When the reaction Ru(C6H6)(chd)(g) + 17/2 CH3OH(g) → Ru(s) + 17/2 CO(g) + 12 CH4(g) (chd: 1,3-cyclohexadiene) is calculated with CCSD(T) with measured sublimation enthalpies, the ΔH$_{rxn}$(298 K) is -4.03 eV. We ran r²SCAN on oxygen vacancy (V_O) close to the interface between amorphous Hf$_{0.5}$Zr$_{0.5}$O$_{2}$ and amorphous SiO$_{2}$ (5.6 Å into the amorphous Hf0.5Zr0.5O2 from interface 1, total charge +1, reaction: H in the O vacancy → the vacancy + H on a nearby anion) (remark: one path at one site in one model; an end point may not be fully relaxed; may include a change elsewhere in the stack; a lower spin state wasn't relaxed; not checked against measurements) and found that its E$_{a}$ (forward) is 2.52 eV, its backward barrier is 0.41 eV and its energy of reaction (final minus initial state) is 2.10 eV. When interstitial H near the Si$_{3}$N$_{4}$/GaN interfaces on both polar faces (depth 2.7 Å in amorphous Si$_{3}$N$_{4}$ from interface 1 (Ga-polar (0001) GaN/a-Si$_{3}$N$_{4}$), q = +2: bonded to 1 N, q = -1: bonded to 1 Si) is calculated with HSE (remark: one site in one model; the defect moves or rebonds away from this site; its depth differs with its charge; this method missed its lab check), the (+1/-1) charge transition level above the VBM of GaN is 2.93 eV, the depth of the (+1/-1) level below the GaN conduction band minimum is 0.28 eV, the defect level (+1/-1) above E$_{V}$ of a-Si$_{3}$N$_{4}$ is 2.48 eV and the CTL (+1/-1) depth below the a-Si$_{3}$N$_{4}$ CBM is 1.96 eV. When a C atom (bonded to H and 2 C) of intact adsorbed acetylacetone (enol) on OH-terminated m-HfO$_{2}$(001) (7.6 bridging OH nm⁻²) (surface concentration Γ = 0.95 nm⁻²) is calculated with PBEsol ΔSCF on r²SCAN+rVV10 geometries (remark: not checked against measurements; at best metastable, as a reacted form is lower), the C 1s BE shift (ref. C bound to H and 2 C in Hacac vapor) is -0.41 eV. When a Zn atom (neighbours O at 1.93, 1.94, 2.09 and 2.19 Å; nearest metal Zn at 2.80 Å; 3.3 Å from the defect) at an O vacancy (charge +2; the missing O was bonded to 4 Zn; nearest metals Zn at 2.0 Å, Zn at 2.2 Å, Zn at 2.6 Å, Zn at 2.9 Å and Zn at 3.3 Å) in amorphous Ga-Zn oxide (Ga:Zn = 1:5) is calculated with r²SCAN (remark: such values missed their lab check; a learned potential made the glass; the sign means little, as η is near 1), the ⁶⁷Zn quadrupole coupling constant (C_Q) is 31.9 MHz and the η$_{Q}$ is 0.92. We ran rev-vdW-DF2 on the band of the Si-O stretch of OH bonded to Si (mixed with the motion of the slab's own bonds; bend of OH bonded to Si; 7 modes per cell) at the reacting site after the step O-H* + MoO2Cl2 → O-MoO2Cl* + HCl on OH-terminated 4H-SiC(0001) (one OH per surface Si atom) (slab model with a cell area of 1.0 nm²) (remark: an idealized termination; the product may have lower forms) and found that its average length of the bonds undergoing the stretching vibration is 1.665 Å. When a Ga atom (bonded to 4 O; 3.50 Å from the defect) at interstitial H (charge -1; as H on metal; nearest metals Ga at 1.6 Å, Ga at 2.7 Å, Ga at 2.9 Å, Zn at 3.2 Å and Zn at 3.4 Å) in amorphous In-Ga-Zn oxide (In:Ga:Zn = 1:2:1) is calculated with r²SCAN (remark: not checked against measurements; a learned potential made the glass; usually not the lowest form at this charge; without the cell's charged background, about 0.2 eV higher per unit of positive charge; with the core hole its sign may differ), the initial-state gallium 1s core-electron binding energy minus its mean value in the film without defects is -0.01 eV and the Ga 1s BE shift (initial state only, same atom, defective minus pristine) is -0.11 eV. We ran r²SCAN+rVV10 on one N atom on free-standing graphene with a divacancy whose 4 rim atoms each carry one H (remark: r2SCAN+rVV10 missed the one such barrier measured) and found that its transition-state energy E$_{TS}$ for penetration (isolated-atom reference) is -0.04 eV, its through-sheet TS energy relative to ½ N$_{2}$ is 4.73 eV and its ΔE$_{TS}$ (permeation, pristine-sheet adatom reference) is 0.41 eV. We ran r²SCAN+rVV10 on a C atom (bonded to H, 2 C and Co; one of 3 alike) of intact adsorbed CoCp2 on clean Mo(110) surface (surface concentration Γ = 0.89 nm⁻²) (remark: partly dissociated, with a bond stretched by over 18%) and found that its r(C-H) is 1.08 Å, its d(C–C) is 1.45 Å, its r(C-Co) is 2.03 Å and its z coordinate relative to the highest non-hydrogen atom of the slab without adsorbate is 3.0 Å. We ran RPBE//rev-vdW-DF2 on CH2OH adsorbed on Rh(111) precovered with 1.9 (MeCp) per nm² (1.57 nm² cell) (remark: the same calculation in rev-vdW-DF2 missed its lab check on clean surfaces) and found that its ΔE$_{f}$ (vs. CH$_{4}$(g), H$_{2}$O(g), H$_{2}$(g)) is 1.96 eV. When Ge(100)-(2×1):Cl (one Cl on each dimer atom) with 4.7 Cl per nm² replaced by F (in-plane supercell area: 1.28 nm2) is calculated with rev-vdW-DF2//r²SCAN+rVV10 (remark: r2SCAN+rVV10 missed its lab check on level shifts), the vacuum-level shift ΔE$_{vac}$ from the unmodified surface, with the slab-interior potential as reference is 0.55 eV. When an O atom (bonded to 1 In, 2 Ga and 1 Zn; 3.35 Å from the defect) at interstitial H (charge +1; as a hydroxyl; nearest metals Ga at 2.4 Å, Ga at 2.5 Å, In at 2.7 Å, Ga at 2.9 Å and Ga at 3.0 Å) in amorphous oxide with a metal composition of In:Ga:Zn = 2:3:1 is calculated with HSE06 on r²SCAN geometries (remark: such values missed their lab check; a learned potential made the glass), the ¹⁷O quadrupole coupling C_Q (eQV_zz/h) is 2.20 MHz. When the Mg-Ag pair ($\mathrm{Mg_{Zn}}$–$\mathrm{Ag_{Zn}}$) in wurtzite ZnO (P6$_{3}$mc) (charge 0, spin 1/2, about C1 symmetry, nucleus: Ag with 4 O at 2.08 to 2.29 Å, part of the defect and with the most spin) is calculated with DD-PBE0 on HSE06 geometries (remark: transition-metal guests' couplings missed their lab check; the orbital term is left out, and may be large), the isotropic ¹⁰⁷Ag hf constant is 56.3 MHz and the ¹⁰⁷Ag dipolar hyperfine coupling T (A$_{∥}$ = a$_{iso}$ + 2T) is -25.9 MHz. We ran rev-vdW-DF2 on F adatom on mixed-terminated (Ru/Si) CsCl-type RuSi(110) in the presence of 3.1 adsorbed Cl per nm² (periodic surface cell of 0.97 square nanometres) (remark: this method missed its lab check on clean surfaces) and found that its energy of adsorption (negative = exothermic) is -4.78 eV and its ΔE$_{ads}$ relative to the clean surface (positive = weaker adsorption) is -0.08 eV. When hydrogen interstitial (H_i) in amorphous Sn-Zn oxide with Sn:Zn = 1:2 (N = 154 atoms, sample 5, E$_{F}$ − E$_{CBM}$ = 0, with respect to ½H$_{2}$) is calculated with HSE06 (relaxed in HSE06) (remark: a learned potential made the glass; the activation energy is too high, to judge by measurements on In-Ga-Zn oxides), the formation plus migration energy for long-range diffusion, from the lowest-energy site, charge state +1 is 0.22 eV. When the reaction O-VO(OiPr)2* + H2O + H2O → O-VO(OH)(OiPr)* + iPrOH + H2O (co-reactant's ligand exchange; following O-H* + VO(OiPr)3 → O-VO(OiPr)2* + iPrOH; the grafted V is bonded to one O of the surface) on silanol-terminated SiO$_{2}$(101) in the α-cristobalite structure, α$_{OH}$ = 4.9 OH/nm² (single silanols only) (1.63 nm² simulation cell) is calculated with RPBE//r²SCAN+rVV10 (remark: r2SCAN+rVV10 missed its lab check on barriers; a higher saddle may lie on the way), the activation energy with respect to the adsorbed reactant is 1.37 eV, the transition-state energy relative to the separated reactants is 0.67 eV, the backward barrier from the adsorbed products is 0.37 eV and the overall reaction barrier, maximum energy rise from any state to a subsequent state, including product desorption is 1.37 eV. We ran r²SCAN+rVV10 on rev-vdW-DF2 geometries on an ordered monolayer of the carboxylic acid C13H23F3O2 (R-COOH → RCOO* + H*, R = 12,12,12-trifluorododecyl, H* on a surface anion) on clean GaN(10$\bar{1}$0) surface (molecules packed at 4.06 per nm², 2 to a cell) (remark: this kind of calculation missed its lab check; such changes were mostly too negative) and found that its work function shift ΔΦ on coating (vacuum-level step, excluding band bending) is 0.26 eV. We ran GGA-PBEsol on the band of the rock of CH3 bonded to Si (mixed with the antisymmetric Si-C stretch of CH3 bonded to Si; the 2nd highest in wavenumber of 3 such; 2 modes per cell) at the reacting site after the step O-H* + SiMe3(NMe2) → O-SiMe3* + HNMe2 on Si$_{0.5}$Ge$_{0.5}$(100) with each dimer bearing OH at its Si end and H at its Ge end, on alternating sides from dimer to dimer along the row (slab model with a cell area of 1.2 nm²) (remark: not checked against measurements; one random arrangement of the alloy; the product may have lower forms) and found that its IR intensity per cell with the field normal to the surface is 6.7 km/mol. We ran r²SCAN on HSE06 geometries on an Ag dopant on a Sn site ($\mathrm{Ag_{Sn}}$) in rutile SnO$_{2}$ (P4$_{2}$/mnm) (charge 0, spin 1/2, about C2h symmetry, nucleus: O with 1 Ag at 2.03 Å and 2 Sn at 2.07 to 2.09 Å, 2.03 Å from the atom with the most spin, mean of 2 alike) (remark: in a test radical the isotropic part was over 25% off the all-electron value) and found that its isotropic hyperfine interaction with the oxygen-17 nucleus is -17.0 MHz and its anisotropic part b of the ¹⁷O hyperfine interaction (A∥ = a$_{iso}$ + 2b) is -6.18 MHz. We ran harmonic transition-state theory on optB88-vdW//rev-vdW-DF2 on the reaction TiCpCl3* → TiCpCl2* + Cl* on Al-terminated Al3Ti(110) precovered with 17.1 H per nm² (1.4 nm² cell) (remark: the same calculation in rev-vdW-DF2 missed its lab check on clean surfaces' barriers; the layer rearranges into a higher form than its reference, and a lower one may exist; the search may have missed a lower arrangement of the layer; may be too fast, as any rise to the separated fragments isn't counted) and found that its log10 k$_{fwd}$ (s⁻¹) at 200 °C is 10.4, its log10 k$_{fwd}$ (s⁻¹) at 300 °C is 10.8 and its log10 k$_{fwd}$ (s⁻¹) at 400 °C is 11.1. We ran BEEF-vdW on rev-vdW-DF2 geometries on an ordered monolayer of the phosphonic acid C10H6F17O3P (R-PO(OH)2 → RPO3H* + ½ H2, R = 1H,1H,2H,2H-perfluorodecyl) on clean θ-TaN(0001) (Ta-terminated) (remark: not checked against measurements; the uncoated surface has a lower, rebuilt form; a small difference, which magnifies errors; at one density or more, a head's P has sunk onto the metal, so it's no plain phosphonate; at one density or more, a packing that reacted further is lower, so the layer may not last; at one density or more, a proton has passed between the heads, so the equation gives their average form) and found that its energy change per molecule added on taking the packing density from 3.36 to 3.84 per nm² (negative if energy is released) is -6.1 eV. When electron attachment to isolated Mn(OH)(pentane-2,4-dionato) followed by cleavage to neutral Mn(OH) and the pentane-2,4-dionate anion (acac: acetylacetonato) is calculated with ωB97M-V//ωB97X-D3(BJ) (remark: not checked against measurements), the minimum energy thermochemically required for the reaction at 0 K is 1.78 eV. When gaseous SeOCl (name: chlorooxoselenium) is calculated with G0W0@ωB97X-D3(BJ)//ωB97X-D3(BJ) (remark: not checked against measurements), the binding energy of occupied level 1, counted from the highest, with levels of like energy grouped is 9.7 eV, the binding energy of occupied level 2, counted from the highest, with levels of like energy grouped is 11.5 eV, the binding energy of occupied level 3, counted from the highest, with levels of like energy grouped is 11.8 eV, the binding energy of occupied level 4, counted from the highest, with levels of like energy grouped is 11.9 eV, the binding energy of occupied level 5, counted from the highest, with levels of like energy grouped is 12.3 eV and the binding energy of occupied level 6, counted from the highest, with levels of like energy grouped is 12.7 eV. When an Al atom (in C2H6Al; bonded to 2 C, and to 2 As of the surface) of the adsorbed product of the step AlMe3 → AlMe2* + Me* on clean InAs(110) (surface concentration Γ = 0.64 nm⁻²) is calculated with r²SCAN ΔSCF on r²SCAN+rVV10 geometries (remark: not checked against measurements; the product may have lower forms), the Al 2p3/2 chemical shift referenced to Al bonded to 3 C in trimethylaluminum (TMA) vapor is -1.47 eV, the initial-state term of the Al 2p3/2 BE shift, ref. Al bonded to 3 C in gaseous AlMe3 is 1.14 eV and the core-hole screening contribution to the Al 2p3/2 BE shift, referenced to Al bonded to 3 C in gaseous Al(CH3)3 is -2.61 eV.